{"compound": "Hf3O3N2", "space_group": "Cm", "system": "at 300 K", "method": "r2SCAN", "κ_L [W/(m K)]": 15, "lattice thermal conductivity without isotope scattering [W/(m K)]": 15, "phonon thermal conductivity for a grain size of 100 nm [W/(m K)]": 7.0, "phonon thermal diffusivity [mm²/s]": 6.5, "constant-volume volumetric heat capacity ρc_v [MJ/(m³ K)]": 2.25, "anharmonic linewidth/frequency (heat-capacity-weighted, %)": 1.4}
{"compound": "monoclinic ordered In0.25Ga0.75N", "space_group": "Cm", "system": "T/K = 600", "method": "r2SCAN", "κ_L along a [W/(m K)]": 29, "b-axis lattice thermal conductivity [W/(m K)]": 40, "lattice thermal conductivity along [001] [W/(m K)]": 32}
{"compound": "spinel trigermanium tetranitride", "system": "T/K = 300", "method": "r2SCAN", "κ_L [W/(m K)]": 52, "lattice thermal conductivity without isotope scattering [W/(m K)]": 56, "phonon thermal conductivity for a grain size of 100 nm [W/(m K)]": 17, "phonon thermal diffusivity [mm²/s]": 19, "constant-volume volumetric heat capacity ρc_v [MJ/(m³ K)]": 2.79, "anharmonic linewidth/frequency (heat-capacity-weighted, %)": 0.74}
{"compound": "rhombohedral SrCeN2", "space_group": "R-3m", "system": "T/K = 300", "method": "r2SCAN", "κ_L [W/(m K)]": 6.4, "lattice thermal conductivity without isotope scattering [W/(m K)]": 6.5, "phonon thermal conductivity for a grain size of 100 nm [W/(m K)]": 4.8, "phonon thermal diffusivity [mm²/s]": 3.0, "constant-volume volumetric heat capacity ρc_v [MJ/(m³ K)]": 2.15, "anharmonic linewidth/frequency (heat-capacity-weighted, %)": 3.5}
{"compound": "Ba3SrS4", "space_group": "Cmmm", "system": "at 300 K", "method": "r²SCAN+rVV10", "κ_L [W/(m K)]": 5.4, "lattice thermal conductivity without isotope scattering [W/(m K)]": 5.4, "phonon thermal conductivity for a grain size of 100 nm [W/(m K)]": 2.8, "phonon thermal diffusivity [mm²/s]": 4.2, "constant-volume volumetric heat capacity ρc_v [MJ/(m³ K)]": 1.27, "anharmonic linewidth/frequency (heat-capacity-weighted, %)": 2.1}
{"compound": "pseudobrookite iron(III) titanate", "system": "T/K = 600", "method": "r²SCAN+U", "κ_L along a [W/(m K)]": 4.5, "b-axis lattice thermal conductivity [W/(m K)]": 4.1, "lattice thermal conductivity along [001] [W/(m K)]": 5.6}
{"compound": "trigonal Mg3Nb6O11", "space_group": "P-3m1", "system": "T/K = 600", "method": "r2SCAN", "κ_L along a [W/(m K)]": 8.4, "b-axis lattice thermal conductivity [W/(m K)]": 8.4, "lattice thermal conductivity along [001] [W/(m K)]": 7.0}
{"compound": "aluminogermanate sodalite Li4Al3Ge3O12Cl", "system": "T/K = 300", "method": "r2SCAN", "κ_L [W/(m K)]": 7.8, "lattice thermal conductivity without isotope scattering [W/(m K)]": 7.9, "phonon thermal conductivity for a grain size of 100 nm [W/(m K)]": 4.0, "phonon thermal diffusivity [mm²/s]": 3.7, "constant-volume volumetric heat capacity ρc_v [MJ/(m³ K)]": 2.11, "anharmonic linewidth/frequency (heat-capacity-weighted, %)": 2.1}
{"compound": "trigonal NiPtGeO6", "space_group": "P-31c", "system": "T/K = 300", "method": "r²SCAN+U", "remark": "metallic, and in good metals electrons carry most of the heat; the lattice part leaves out scattering by electrons, so may be too high", "κ_L along a [W/(m K)]": 15, "b-axis lattice thermal conductivity [W/(m K)]": 15, "lattice thermal conductivity along [001] [W/(m K)]": 8.3}
{"compound": "monoclinic KGdPdO3", "space_group": "C2/m", "system": "T/K = 300", "method": "r2SCAN", "κ_L [W/(m K)]": 3.5, "lattice thermal conductivity without isotope scattering [W/(m K)]": 3.6, "phonon thermal conductivity for a grain size of 100 nm [W/(m K)]": 2.5, "phonon thermal diffusivity [mm²/s]": 1.5, "constant-volume volumetric heat capacity ρc_v [MJ/(m³ K)]": 2.33, "anharmonic linewidth/frequency (heat-capacity-weighted, %)": 4.7}
{"compound": "ScAl7N8", "space_group": "Cm", "system": "at 300 K", "method": "r2SCAN", "κ_L [W/(m K)]": 100, "lattice thermal conductivity without isotope scattering [W/(m K)]": 100, "phonon thermal conductivity for a grain size of 100 nm [W/(m K)]": 38, "phonon thermal diffusivity [mm²/s]": 43, "constant-volume volumetric heat capacity ρc_v [MJ/(m³ K)]": 2.37, "anharmonic linewidth/frequency (heat-capacity-weighted, %)": 0.25}
{"compound": "Cu2ZnGeSe2S2", "space_group": "Fmm2", "system": "at 300 K", "method": "r2SCAN", "κ_L [W/(m K)]": 6.5, "lattice thermal conductivity without isotope scattering [W/(m K)]": 6.6, "phonon thermal conductivity for a grain size of 100 nm [W/(m K)]": 2.9, "phonon thermal diffusivity [mm²/s]": 3.4, "constant-volume volumetric heat capacity ρc_v [MJ/(m³ K)]": 1.91, "anharmonic linewidth/frequency (heat-capacity-weighted, %)": 2.3}